Computed values

Calculations on an O vacancy near the interface of HfO2 on SiO2 on Si(110) (4.8 Å into the amorphous HfO2 from interface 2, the first interface of SiO2 with HfO2, at a site bonded to 3 Hf, Fermi level at the VBM of Si, against O2 molecules) with hybrid DFT (HSE06) (remark: one site in one model; not converged with the cell's size; a lower structure may be missing; not checked against measurements) yield a defect formation energy E_f for q = +2 of 4.29 eV.
With hybrid DFT (HSE06), we obtain for an O vacancy with added 2 H near the interface of amorphous HfO2 on amorphous InGa3Zn2O8 (1.4 Å into the amorphous InGa3Zn2O8 from interface 1) (remark: one site in one model; includes a wider rearrangement of the stack; the passivant doesn't stay bonded at the defect; not checked against measurements) a total detachment energy of 2 H to free atoms at unchanged charge state 0 of 4.09 eV.
Calculations on a Zn atom (neighbours O at 1.91, 1.94, 1.96 and 1.98 Å; nearest metal Zn at 2.91 Å; 2.41 Å from the defect) at interstitial H (charge +1; as a hydroxyl; nearest metals Zn at 2.4 Å, Zn at 2.4 Å, Zn at 2.5 Å, Zn at 2.9 Å and Zn at 2.9 Å) in In-Zn-O in the amorphous phase (In:Zn at. ratio 1:3) with LAK ΔSCF on r²SCAN geometries (remark: not checked against measurements; a learned potential made the glass; without the cell's charged background, about 0.2 eV higher per unit of positive charge) yield a Zn 2p XPS binding energy shift vs. the mean over Zn atoms in the defect-free film of 0.08 eV.
Calculations on the Ti_i defect in diamond cubic silicon (most stable geometry for each charge state) with DFT (r2SCAN) yield a relaxation volume for q = +2, E_F at the VBM of 10.5 Å3, a charge-state +2 relaxation volume, Fermi level pinned to the conduction band edge of 4.8 Å3, a ∂E^f/∂ε_biax, (001) plane, tensile ε > 0, q = +2, E_F = VBM of -80 meV/%, a dE_f/dε for uniaxial stress ∥ [110] (ε > 0 in tension, q = +2, E_F = E_VBM, min. over orientations) of -38 meV/% and a maximum strain derivative of the defect formation energy over orientations, uniaxial tension along [110], charge state +2, Fermi level at the VBM of -37 meV/%.